{"formula": "Ti3Zr2Ge4", "sg": "P2_1/c, No. 14", "case": "(010) surface, thickness t = 13.8 Å", "xc": "r2SCAN+D3(BJ)-ATM", "work function Φ [eV]": 3.33}